SnCdCuAgS4 in I-4, tetragonal was studied in MACE-MPA-0 (machine-learned potential), where its E_form equals -0.37 eV atom⁻¹.
Within HSE06 hybrid DFT, chalcopyrite-type CuPN2 is found to have an electron effective mass m* of 0.38 m₀.